Calculated properties

Compound; Space group; Case; Theory; Distance from the Gd atom to its nearest neighbour, O (charge +1) [Å]; Displacement of the Gd atom from the lattice site (charge +1) [Å]; Distance from the Gd atom to its nearest neighbour, O (charge -1) [Å]; Displacement of the Gd atom from the lattice site (charge -1) [Å]
HfZrO₄; P-1; Gd-on-Zr substitution (GdZr), ordered alloy; DD-RSH-CAM; 2.19; 0.20; 2.19; 0.06